With r2SCAN+U+rVV10, we obtain for monoclinic TlMn₂InBr₈ (space group C2/m) a Néel temperature TN of 2.3 K, a mean-field transition temperature TMF of 5.2 K, a Weiss temperature θW of -11 K, a bandwidth of spin-wave excitations of 0.76 meV and a largest spin-wave velocity of 0.52 km/s.